First-principles data

[PBEsol] K2TaSbO6 in P4/mmm (remark: doubtful): hole mass (harmonic mean over directions) = 1.208 m_e
[WC] Mg2ZrSnO6 in P4/mmm (remark: doubtful): hole mass (harmonic mean over directions) = 1.669 m_e
[PBE+U] ordered PbHf0.5Ti0.5O3 in Pmm2, -0.8% (001) biaxial strain (remark: doubtful): hole mass (harmonic mean over directions) = 0.549 m_e
[PBE] lead calcium hafnium oxide (PbCaHf2O6) in P4/mmm, under 3 GPa (remark: doubtful): hole mass (harmonic mean over directions) = 0.544 m_e
[LDA] ordered Mg0.2Zn0.8O in I-4m2, -4.5% biaxial strain parallel to (100), zero out-of-plane strain: hole mass (harmonic mean over directions) = 0.643 m_e
[PBE] Ca3F2Br4 in I4/mmm: hole mass (harmonic mean over directions) = 2.009 m_e
[RPBE] In2Al3P2As3 in R3m, -1.5% biaxial strain in the (11-20) plane: hole mass (harmonic mean over directions) = 0.229 m_e, energy relative to the unstrained cell = 4.587 meV/atom, mean in-plane stress, positive in tension = -1.979 GPa
[LDA] RbVCrO6 in Imma: hole mass (harmonic mean over directions) = 0.868 m_e